{"formula": "Cu3FePdNi3 intermetallic", "sg": "P4mm, tetragonal", "xc": "EAM (force field)", "volume [Å³/atom]": 11.9}
{"formula": "Sn2BiAsSe5", "sg": "Cmc2_1, orthorhombic", "xc": "r2SCAN-L", "volume [Å³/atom]": 29.9}
{"formula": "RuCo2Ni", "sg": "Cm", "case": "at 8 GPa", "xc": "MACE-MPA-0 (machine-learned potential)", "volume [Å³/atom]": 11.4}
{"formula": "MnCu3Al2", "sg": "P4/mmm", "xc": "MACE-MPA-0 (machine-learned potential)", "remark": "not the ground state", "volume [Å³/atom]": 13.0}
{"formula": "Sn3Br2I4", "sg": "P-3m1, trigonal", "xc": "rev-vdW-DF2", "volume [Å³/atom]": 38.7}
{"formula": "Rh2Al3 intermetallic", "sg": "P-3m1, trigonal", "xc": "r2SCAN", "volume [Å³/atom]": 15.3}
{"formula": "LuHfNi2Ga4 intermetallic", "sg": "Amm2, orthorhombic", "xc": "r2SCAN", "volume [Å³/atom]": 15.5}
{"formula": "C13H17I2N5O2Pt", "sg": "P-1, triclinic", "xc": "rVV10", "volume [Å³/atom]": 12.0}
{"formula": "InNiGaF6 (indium nickel gallium fluoride)", "sg": "P312, trigonal", "xc": "r2SCAN", "volume [Å³/atom]": 15.7}
{"formula": "NiPdIn2 intermetallic", "sg": "Pmm2, orthorhombic", "case": "(001)-plane biaxial strain: +1%", "xc": "MACE-MPA-0 (machine-learned potential)", "volume [Å³/atom]": 17.0}
{"formula": "AmBi intermetallic", "sg": "R-3m, rhombohedral", "xc": "PBEsol", "volume [Å³/atom]": 32.4}
{"formula": "TiTaO4 (titanium tantalum oxide)", "sg": "P2/c, monoclinic", "xc": "SevenNet-0 (machine-learned potential)", "volume [Å³/atom]": 11.4}
{"formula": "LuCu2GeP", "sg": "I4mm, tetragonal", "xc": "r2SCAN", "volume [Å³/atom]": 15.5}
{"formula": "Pb2MgSe3 (lead magnesium selenide)", "sg": "Immm, orthorhombic", "case": "(001)-plane biaxial strain: +2%", "xc": "HSE06", "volume [Å³/atom]": 27.2}
{"formula": "LaY2O4 (lanthanum yttrium oxide)", "sg": "Cmcm, orthorhombic", "case": "(001)-plane biaxial strain: +1.5%", "xc": "PBEsol", "volume [Å³/atom]": 14.7}
{"formula": "ZrNi2In3", "sg": "P6/mmm", "xc": "PBEsol", "volume [Å³/atom]": 18.0}